Calculated properties

Within r²SCAN, vacancy-mediated migration of Mg in hexagonal Os in P6_3/mmc (substitutional on the Os site, paired with V_Os) is found to have a Bader charge of Mg (in the lowest state) of 1.61 e, a magnetic moment of Mg (in the lowest state) of 0 μB, a relaxation volume (in the lowest state) of -2.1 Å³ and a shortest Mg-Os distance (in the lowest state) of 2.67 Å.

Within r²SCAN, Mg interstitial in a-Nb2O5 (charge state +2, averaged over cells) (remark: a learned potential made the glass) is found to have a Bader charge of Mg (at the start of migration) of 1.78 e, a net spin moment (at the start of migration) of 0.0 μB, a distance from Mg to its nearest atom (at the start of migration) of 2.05 Å and a strain energy of the glass (at the start of migration) of 1.38 eV.